First-principles data

crystal & symmetry & case & functional & remark & result \\
\hline
(100) tetragonal Na$_{2}$TlNbO$_{4}$ surface & #121 & 14.7 Å thick & DFT (PBEsol) & - & mean nearest-neighbor separation 2.066 Å; slab thickness between the outermost nuclei 13.67 Å; closest atom–atom distance 1.816 Å \\
La$_{6}$CSb$_{2}$ & - & slab cut parallel to the (111) plane, about 12 Å thick, orientation given in the ordered crystal's axes, with yttrium in place of the outermost lanthanum & DFT (PBEsol) & - & mean nearest-neighbor separation 2.654 Å; vertical distance between the top and bottom atoms 8.426 Å; distance from a substituent to the closest unsubstituted atom of the slab 2.323 Å \\
(100) triclinic SrCl$_{4}$ surface & #2 & 15.3 Å thick & DFT (r2SCAN) & - & mean nearest-neighbor separation 2.502 Å; slab thickness between the outermost nuclei 14.16 Å; closest atom–atom distance 2.075 Å \\
(111) cubic PuGe$_{3}$ surface & #221 & 9.7 Å thick & DFT (PBEsol) & not the ground state & mean nearest-neighbor separation 2.837 Å; slab thickness between the outermost nuclei 7.325 Å; closest atom–atom distance 2.760 Å \\
(0001) hexagonal Mg$_{3}$Zr$_{4}$ surface & #176 & 5.0 Å thick & DFT (r2SCAN) & - & mean nearest-neighbor separation 2.958 Å; slab thickness between the outermost nuclei 2.703 Å; closest atom–atom distance 2.833 Å \\
(001) orthorhombic CoNi$_{2}$ surface & #71 & 11.0 Å thick & DFT (PBEsol) & - & mean nearest-neighbor separation 2.395 Å; slab thickness between the outermost nuclei 9.615 Å; closest atom–atom distance 2.363 Å \\
(010) orthorhombic FeCo$_{6}$Ni$_{2}$ surface & #71 & 11.0 Å thick & DFT (r2SCAN) & - & mean nearest-neighbor separation 2.379 Å; slab thickness between the outermost nuclei 9.527 Å; closest atom–atom distance 2.309 Å \\
CaMgSbI & R-3m & sheet, 2 layers & HSE06+D3 & - & mean nearest-neighbor separation 2.988 Å; vertical distance between the top and bottom atoms 25.51 Å; average spacing between adjacent layers 14.51 Å \\
(10-10) trigonal Sc$_{3}$NiAu$_{2}$ surface & #164 & 4.0 Å thick & DFT (r2SCAN) & - & mean nearest-neighbor separation 2.590 Å; slab thickness between the outermost nuclei 2.785 Å; closest atom–atom distance 2.359 Å \\
(11-20) trigonal Li$_{2}$TiN$_{2}$ surface & #164 & 7.6 Å thick & hybrid DFT (HSE06) & - & mean nearest-neighbor separation 1.965 Å; slab thickness between the outermost nuclei 6.579 Å; closest atom–atom distance 1.902 Å \\
CdHg2S3 & Cmc21 & (100) surface, 6.2 Å film & DFT (r2SCAN) & - & mean nearest-neighbor separation 2.445 Å; slab thickness between the outermost nuclei 4.297 Å; closest atom–atom distance 2.406 Å \\
Y2Fe2CSn2 & C2/m & (010) surface, 10.1 Å film & DFT (PBEsol) & - & mean nearest-neighbor separation 2.174 Å; slab thickness between the outermost nuclei 8.611 Å; closest atom–atom distance 1.730 Å \\
RuZn$_{2}$Si & - & slab cut parallel to the (10-10) plane, about 10 Å thick, orientation given in the ordered crystal's axes, with cobalt in place of the outermost ruthenium & DFT (PBEsol) & - & mean nearest-neighbor separation 2.354 Å; vertical distance between the top and bottom atoms 8.693 Å; distance from a substituent to the closest unsubstituted atom of the slab 2.176 Å \\
MgY$_{2}$Sc & - & slab cut parallel to the (110) plane, ≈7 Å thick, Mg → Ag substitution at the outermost Mg sites & DFT (PBEsol) & - & mean nearest-neighbor separation 3.088 Å; vertical distance between the top and bottom atoms 4.879 Å; distance from a substituent to the closest unsubstituted atom of the slab 2.985 Å \\
SnBiSe & P3m1 & sheet, 1 layer & r²SCAN+rVV10 & - & mean nearest-neighbor separation 2.845 Å; vertical distance between the top and bottom atoms 9.921 Å; unit-cell edge length a 4.160 Å \\
SrIr$_{4}$Ga$_{2}$Ge$_{4}$ & - & slab cut parallel to the (001) plane, about 9 Å thick, orientation given in the ordered crystal's axes, with silicon in place of the outermost germanium & DFT (PBEsol) & - & mean nearest-neighbor separation 2.464 Å; vertical distance between the top and bottom atoms 7.883 Å; distance from a substituent to the closest unsubstituted atom of the slab 2.386 Å \\